First-principles data

r²SCAN predicts that amorphous Hf28.6Lu11.7O29.9N29.9 (remark: a learned potential made the glass) has a static dielectric constant of 22.2.

r²SCAN gives amorphous germanium-tellurium-sulfur (28 at.% Ge, 32 at.% Te and 40 at.% S) (remark: a learned potential made the glass) a static dielectric constant of 12.3.

r²SCAN predicts that amorphous Si19.6La10.5Ti4.9O64.9 (remark: a learned potential made the glass) has a static dielectric constant of 12.4.

r²SCAN gives amorphous Zn26.2Ga19O54.8 (remark: a learned potential made the glass) a static dielectric constant of 12.5.

r²SCAN predicts that amorphous Ti16.3Zr11.4Ta4.9O67.5 (remark: a learned potential made the glass) has a static dielectric constant of 27.1.

r²SCAN gives amorphous Si77B15Y8 oxide (remark: a learned potential made the glass) a static dielectric constant of 4.56.

r²SCAN predicts that amorphous Si21.3Y11.4Al5.3O50.9N11.2 (remark: a learned potential made the glass) has a static dielectric constant of 9.40.

r²SCAN predicts that amorphous (B0.52Al0.48)2O3 (remark: a learned potential made the glass) has a static dielectric constant of 5.82.

r²SCAN predicts that amorphous Si21.7Al9.9Ca5.1O63.3 (remark: a learned potential made the glass) has a static dielectric constant of 5.98.

r²SCAN gives amorphous antimony-tellurium-selenium (40 at.% Sb, 5 at.% Te and 55 at.% Se) (remark: a learned potential made the glass) a static dielectric constant of 29.8.

r²SCAN predicts that amorphous Ge50Sn14Sb5S31 (remark: a learned potential made the glass) has a static dielectric constant of 29.4.

r²SCAN predicts that amorphous germanium-antimony-selenium-sulfur (20 at.% Ge, 26 at.% Sb, 5 at.% Se and 49 at.% S) (remark: a learned potential made the glass) has a static dielectric constant of 18.4.

r²SCAN predicts that amorphous Zn25.5W7.8Si5.9O60.8 (remark: a learned potential made the glass) has a static dielectric constant of 11.9.

r²SCAN predicts that amorphous SiC0.673N0.367 (2.359 g/cm3) (remark: a learned potential made the glass) has a static dielectric constant of 10.6.

r²SCAN predicts that amorphous arsenic-tellurium-selenium (50 at.% As, 39 at.% Te and 11 at.% Se) (remark: a learned potential made the glass) has a static dielectric constant of 17.3.

r²SCAN predicts that amorphous Zn23.2Ga21.4O55.4 (remark: a learned potential made the glass) has a static dielectric constant of 12.6.

r²SCAN predicts that amorphous germanium-arsenic-tellurium-sulfur (24 at.% Ge, 15 at.% As, 29 at.% Te and 32 at.% S) (remark: a learned potential made the glass) has a static dielectric constant of 13.5.

r²SCAN predicts that amorphous Sb49Se51 (remark: a learned potential made the glass) has a static dielectric constant of 28.4.

r²SCAN predicts that amorphous germanium-antimony-selenium (24 at.% Ge, 36 at.% Sb and 40 at.% Se) (remark: a learned potential made the glass) has a static dielectric constant of 23.4.

r²SCAN gives amorphous Hf82Lu18 oxide (remark: a learned potential made the glass) a static dielectric constant of 19.0.

r²SCAN gives amorphous Zr-doped La2O3 (13 cation % Zr) (remark: a learned potential made the glass) a static dielectric constant of 28.9.

r²SCAN predicts that amorphous B24.4Na7.6Si7.6Zn2.5O58 (remark: a learned potential made the glass) has a static dielectric constant of 5.16.

r²SCAN gives amorphous Si18.2Y13.8Al4.4O63.6 (remark: a learned potential made the glass) a static dielectric constant of 9.22.

r²SCAN predicts that amorphous La oxide (remark: a learned potential made the glass) has a static dielectric constant of 25.8.

r²SCAN gives amorphous B43Y33Si24 oxide (remark: a learned potential made the glass) a static dielectric constant of 8.05.

r²SCAN gives amorphous In11.1Zn9.3Sn8.3W7.2O64.1 (remark: a learned potential made the glass) a static dielectric constant of 15.1.

r²SCAN gives amorphous Ta16.9Pb10.2Ti6.8O66.1 (remark: a learned potential made the glass) a static dielectric constant of 22.3.

r²SCAN gives amorphous germanium-antimony-tellurium (35 at.% Ge, 15 at.% Sb and 50 at.% Te) (remark: a learned potential made the glass) a static dielectric constant of 35.8.

r²SCAN predicts that amorphous Hf25.3Lu15.5O29.6N29.6 (remark: a learned potential made the glass) has a static dielectric constant of 21.2.

r²SCAN gives amorphous Nb/Pb-doped TiO2 (9 cation % Nb and 6 cation % Pb) (remark: a learned potential made the glass) a static dielectric constant of 31.3.

r²SCAN gives amorphous tin-germanium-tellurium-sulfur (5 at.% Sn, 12 at.% Ge, 38 at.% Te and 45 at.% S) (remark: a learned potential made the glass) a static dielectric constant of 14.3.

r²SCAN predicts that amorphous SiTe2Se (remark: a learned potential made the glass) has a static dielectric constant of 13.8.